Computed values

Calculations on O₆Ta₃V (#1) with DFT-PBE yield a ΔE_f of -2.36 eV atom⁻¹.

With DFT (r2SCAN), we obtain for HfPd6Tl (P-6m2) a ΔE_f of -0.51 eV atom⁻¹.

Calculations on La₃Zn (#221) with DFT (r2SCAN) yield a ΔE_f of -0.08 eV atom⁻¹.

With r2SCAN+rVV10, we obtain for Mn5Co3Si2 (I41md) a ΔE_f of -0.31 eV atom⁻¹.

Calculations on Cs₂MnS₂ (#72) with DFT-PBE yield a ΔE_f of -1.02 eV atom⁻¹.

With DFT (r2SCAN), we obtain for AgS₂Sc (#166) a ΔE_f of -1.40 eV atom⁻¹.

With DFT-PBE, we obtain for B₂Co₈Mn₉ (#65) a ΔE_f of -0.09 eV atom⁻¹.

Calculations on B₃Cu₂S₄ (#12) with DFT (r2SCAN) yield a ΔE_f of -0.25 eV atom⁻¹.

Calculations on BrCl₃Cs₂Zn (#62) with HSEsol yield a ΔE_f of -1.81 eV atom⁻¹.

Calculations on AsLiY (#129) with DFT-PBE yield a ΔE_f of -1.04 eV atom⁻¹.

With r2SCAN+U, we obtain for CuF₄Mn (#12) a ΔE_f of -2.41 eV atom⁻¹.

Calculations on MoN₂Nb (#194) with DFT (r2SCAN) yield a ΔE_f of -0.89 eV atom⁻¹.